La in place of Zr paired with a vacancy of O at the 180° domain wall on (100) in polar orthorhombic (Pca21) ZrO2, with the tetragonal pattern reversed and the polar layers in register, charge +1, defect at (0, 0, 0) and (-0.25, -0.25, 0.25) of the non-polar parent's cell, 3-fold O site, one defect per 51 Å² of wall; PBEsol on r2SCAN+rVV10 geometries (remark: not checked against measurements; uncorrected for its images' field, which can attract the wall); absolute domain-to-domain energy difference of the defect 0.004 eV
La substituting for Hf at the 180° domain wall on (010) in ferroelectric orthorhombic (Pca2_1) Hf0.5Zr0.5O2, tetragonal pattern conserved, polar layers in registry, cation order in alternating planes along c, ε_biax = -1% perpendicular to the polar axis, q = -1, defect at (0, 0, 0) in fractional coordinates of the non-polar parent cell, 53 Å² of wall per defect; r2SCAN on r2SCAN+rVV10 geometries (remark: not checked against measurements; uncorrected for its images' field, which can attract the wall); absolute domain-to-domain energy difference of the defect 0.001 eV